Simulation summary

According to r2SCAN on HSE06 geometries, Mg on the Hf site (Mg_Hf) in monoclinic HfO₂ in P2₁/c (charge -1, spin 1/2, about C1 symmetry, nucleus: O with 2 Hf at 2.16 to 2.23 Å and 1 Mg at 2.17 Å, with the most spin) (remark: this charge is never the stable one; in a test radical the isotropic part was over 25% off the all-electron value) has an isotropic ¹⁷O HFCC of -89.2 MHz and a ¹⁷O dipolar hyperfine coupling T (A∥ = a_iso + 2T) of -115 MHz.
At the hybrid DFT (HSE06) level, N on the O site (N_O) in anatase TiO₂ (charge 0, spin 1/2, about C2v symmetry, nucleus: O with 3 Ti at 1.92 to 2.00 Å, 2.52 Å from the atom with the most spin, mean of 2 alike) (remark: this charge is never the stable one) shows an isotropic ¹⁷O HFCC of -1.71 MHz, a ¹⁷O dipolar hyperfine coupling T (A∥ = a_iso + 2T) of -2.23 MHz, a ¹⁷O quadrupole coupling constant of -1.25 MHz, a quadrupolar asymmetry parameter ηQ of 0.46, an atomic spin population (Voronoi partitioning) of 0.014 electrons and a site-projected net spin of p character (PAW sphere) of 0.013 electrons.
According to PBEsol on HSE06 geometries, a Cu interstitial (Cuᵢ) in α-quartz SiO₂ in P3₂21 (charge 0, spin 1/2, about C2 symmetry, nucleus: O with 2 Si at 1.62 Å, 4.57 Å from the atom with the most spin, mean of 2 alike) (remark: this charge is never the stable one) has an isotropic ¹⁷O HFCC of -5.99 MHz, a ¹⁷O dipolar hyperfine coupling T (A∥ = a_iso + 2T) of -1.30 MHz, a ¹⁷O quadrupole coupling constant of -4.68 MHz and an atomic spin population (Voronoi partitioning) of 0.008 electrons.
According to r2SCAN on HSE06 geometries, a Mg–H defect pair (Mg_Al–Hᵢ) in alpha-Al₂O₃ in R-3c (charge +2, spin 1, about C1 symmetry, nucleus: O with 3 Al at 1.88 to 2.00 Å, 2.72 Å from the atom with the most spin) (remark: in a test radical the isotropic part was over 25% off the all-electron value) has an isotropic ¹⁷O HFCC of -45.3 MHz and a ¹⁷O dipolar hyperfine coupling T (A∥ = a_iso + 2T) of -54.2 MHz.
At the hybrid DFT (HSE06) level, a F–H defect pair (F_O–Hᵢ) in ordered Hf₀.₅Zr₀.₅O₂ in Pc (polar orthorhombic phase, Hf and Zr in alternate (001) planes, charge -1, spin 1/2, on the O site with 1 Hf and 2 Zr at a mean 2.11 Å, about C1 symmetry, nucleus: O with 2 Hf at 2.11 to 2.22 Å and 2 Zr at 2.15 to 2.27 Å, 2.15 Å from the atom with the most spin) (remark: this charge is never the stable one) shows an isotropic ¹⁷O HFCC of -1.04 MHz, a ¹⁷O dipolar hyperfine coupling T (A∥ = a_iso + 2T) of -3.26 MHz, a ¹⁷O quadrupole coupling constant of -1.32 MHz, a quadrupolar asymmetry parameter ηQ of 0.30, an atomic spin population (Voronoi partitioning) of 0.044 electrons and a site-projected net spin of p character (PAW sphere) of 0.009 electrons.
According to PBEsol on HSE06 geometries, an O–vacancy defect pair (O_N–V_N) in sinoite (Si₂N₂O) (charge +1, spin 1/2, about C1 symmetry, nucleus: O with 2 Si at 1.70 to 1.71 Å, part of the defect, 4.61 Å from the atom with the most spin) (remark: this charge is never the stable one) has an isotropic ¹⁷O HFCC of -29.4 MHz, a ¹⁷O dipolar hyperfine coupling T (A∥ = a_iso + 2T) of -3.43 MHz, a ¹⁷O quadrupole coupling constant of 5.46 MHz and an atomic spin population (Voronoi partitioning) of 0.030 electrons.
According to r2SCAN on HSE06 geometries, a N–vacancy defect pair (N_O–V_In) in ZnGaInO₄ in P2/m (Ga and Zn ordered in rows, charge 0, spin 1, on the In site with 6 O at a mean 2.19 Å and the O site with 1 Ga and 3 In at a mean 2.15 Å, about C1 symmetry, nucleus: O with 2 Ga at 1.87 to 2.19 Å and 2 Zn at 1.95 to 1.97 Å, 3.06 Å from the atom with the most spin) (remark: in a test radical the isotropic part was over 25% off the all-electron value) has an isotropic ¹⁷O HFCC of -6.67 MHz and a ¹⁷O dipolar hyperfine coupling T (A∥ = a_iso + 2T) of -2.04 MHz.
According to DD-PBE0 on HSE06 geometries, a vacancy of O next to a vacancy of O in wurtzite ZnO in P63mc (charge +1, spin 1/2, about C1 symmetry, nucleus: O with 4 Zn at 1.94 to 1.99 Å, 1.94 Å from the atom with the most spin, mean of 2 alike) (remark: this charge is never the stable one) has an isotropic ¹⁷O HFCC of -19.0 MHz, a ¹⁷O dipolar hyperfine coupling T (A∥ = a_iso + 2T) of -4.06 MHz, a ¹⁷O quadrupole coupling constant of -0.90 MHz and an atomic spin population (Voronoi partitioning) of 0.027 electrons.